Q: What does PBEsol give for AgAlSe2 (P42/m)?
A: The bulk elastic modulus is 11 GPa.

Task: estimate the rVV10 result for C4H7N3Te2 (P2_1/c, #14).
Answer: bulk elastic modulus 10 GPa

Q: What does SevenNet-0 (machine-learned potential) give for NaLi5Se6 (R32)?
A: The bulk elastic modulus is 23 GPa.

Task: estimate the MACE-MPA-0 (machine-learned potential) result for VSiC2 (P3m1, #156).
Answer: bulk elastic modulus 170 GPa